{"formula": "TiF4 + SiH3N(CH3)2 → Ti(N(CH3)2)F3 + SiH3F (ligand exchange, gas phase)", "xc": "transition-state theory with Eckart tunneling on PW6B95-D3(BJ)//ωB97X-D3(BJ)", "remark": "not checked against measurements; overstated, as the saddle lies below the reactants", "log10 k at 100 °C (high-pressure limit, k in cm³ molecule⁻¹ s⁻¹)": -15.7, "log10 k at 200 °C (high-pressure limit, k in cm³ molecule⁻¹ s⁻¹)": -15.6, "log10 k at 300 °C (high-pressure limit, k in cm³ molecule⁻¹ s⁻¹)": -15.5, "log10 k at 400 °C (high-pressure limit, k in cm³ molecule⁻¹ s⁻¹)": -15.4}
{"formula": "the gas-phase reaction MoO2Br2 + Si(NH2)(OSiH3)3 → MoO2(NHSi(OSiH3)3)Br + HBr", "case": "second reactant: a molecular model of an amino group on oxide; surface modeled: silicon oxynitride", "xc": "transition-state theory with Eckart tunneling on PW6B95-D3(BJ)//ωB97X-D3(BJ)", "remark": "not checked against measurements; another of the model's groups binds in the highest saddle, which may lie too low", "log10 k at 100 °C (high-pressure limit, k in cm³ molecule⁻¹ s⁻¹)": -22.7, "log10 k at 200 °C (high-pressure limit, k in cm³ molecule⁻¹ s⁻¹)": -21.6, "log10 k at 300 °C (high-pressure limit, k in cm³ molecule⁻¹ s⁻¹)": -20.9, "log10 k at 400 °C (high-pressure limit, k in cm³ molecule⁻¹ s⁻¹)": -20.3}